Calculated properties

compound	symmetry	system	theory	remark	result
ScN	Fm-3m	cleavage along the (211) plane, cut between atomic planes 0.92 Å apart, with Sc and N outermost on both sides	PBEsol on rescaled r²SCAN geometries	not checked against measurements	rigid work of separation (both faces together, unrelaxed) 9.17 J/m²; peak traction (in rigid separation, estimated at r2SCAN's peak opening) 52.1 GPa
HfO2	Pca2_1	cleavage along the (100) plane, polar orthorhombic structure, axes b < c < a, cut between atomic planes 0.17 Å apart, with O outermost on both sides	r2SCAN	not checked against measurements	rigid work of separation (both faces together, unrelaxed) 4.94 J/m²; peak traction (in rigid separation) 39.3 GPa; opening at the peak traction 0.49 Å; rigid work of separation per broken bond 0.78 eV